r²SCAN on r²SCAN+rVV10 geometries predicts that the reaction Ge-Ge + H2 → Ge-H + H-Ge of one molecule with one Ge-Ge bond in vitreous GeSe (at one 2.55 Å bond picked as typical, with the attacked Ge bonded to 2 Se and 2 Ge, and the leaving Ge to 3 Se and 1 Ge at angles of 105°, 115° and 132° to the bond) (remark: the same calculation in r2SCAN+rVV10 missed its lab check on reaction energies; a learned potential made the glass; includes a lasting rearrangement of the glass) has an energy of reaction from the separated gas molecule and glass, negative when energetically favored of 0.57 eV. B3LYP-D4/C-PCM gives the aqueous cleavage of the Si-C bond of SiF3-CF3 (a cluster model of a low-k film, as made or after a plasma) by F⁻ (3 further explicit waters, etchant at 1 mol/L, associative path) (remark: this method missed its lab check) a rise in G at 25 °C evaluated between the same two points as the ωB97M-V barrier of 121.9 kJ/mol. r²SCAN ΔSCF gives a P atom occupying a Si lattice site neighboring the O vacancy (PSi–VO) in zircon-type HfSiO4 (charge +1, atom: Hf with 7 O at 2.04 to 2.25 Å, 2.2 Å from the defect) (remark: such values missed their lab check, which had only other elements; the frozen core may make Hf's shifts 10 to 20% too large) a Hf 4f core-level binding energy shift from the defect-free crystal of 0.47 eV, a Hf 4f BE shift due to initial-state effects, relative to the perfect lattice of 0.59 eV and a final-state term of the Hf 4f CLS (referenced to the defect-free bulk) of -0.12 eV. HSE06 gives Ga at the Sn site of monolayer SnSe in its puckered, phosphorene-type phase (free-standing) (remark: such values missed their lab check) a charge-state transition level (+1/-1) referenced to the VBM of 0.79 eV, a charge-state transition level (+1/-1) under the CBM of 0.81 eV and an absolute (+1/-1) transition level (vacuum level = 0) of -3.98 eV. RPBE//r²SCAN+rVV10 gives the etch step (*Ge)2(*SiCl)GeCl → (*Ge)2GeCl2 + *Si (Cl moving from its neighbour; once the site has reacted with 1 Cl2) on bare Si0.5Ge0.5(100), with buckled dimers (p(2×2)) (1.22 nm² cell) (remark: not checked against measurements; one random arrangement of the alloy; other bonds change too; the product isn't quite the equation's) a reaction energy of 0.31 eV. r²SCAN+rVV10 gives layered hexagonal (held flat) GaN with Ca on 16.7% of the cation sites and Zr on 16.7% of the cation sites (clamped to the wurtzite phase's (0001) plane at 0% biaxial strain, one quasi-random Ga32Ca8Zr8N48 cell) (remark: the same calculation in HSE06 missed its lab check) a calculated VBM–CBM gap (counting any defect levels) of 2.01 eV. DD-PBE0 on HSE06 geometries predicts that C on N's site next to C on N's site in BN (space group F-43m) (charge +1, spin 1/2, about C2v symmetry, nucleus: C with 3 B at 1.57 to 1.59 Å, part of the defect and with the most spin, mean of 2 alike) has a carbon-13 contact hyperfine coupling of 5.22 MHz, a dipolar ¹³C hyperfine coupling constant T (A∥ = a_iso + 2T) of 22.1 MHz and a N↑ − N↓ in the atom's Voronoi cell of 0.159 electrons. HSE06 on r²SCAN geometries predicts that Te-substituted InGaZnO4 (R3m, 11.1% of the In sublattice, 1.4×10²¹ cm⁻³) (crystal with Ga and Zn in separate layers, periodic array of neutral dopants, at the undoped r2SCAN lattice, site symmetry m, no spin-orbit coupling) (remark: not checked against measurements; another form is close in energy, and other methods may prefer it) has a ⟨E⟩ of the Te p level in the conduction band w.r.t. the valence band top of 6.57 eV, a bottom of the Te p level in the conduction band (above the valence band edge) of 6.50 eV, a tellurium p band top in the conduction band above the valence band edge of 6.68 eV, a fractional occupation of the Te p level in the CB of 0.0 % and a share on Te of the Te p level in the conduction band of 37 %.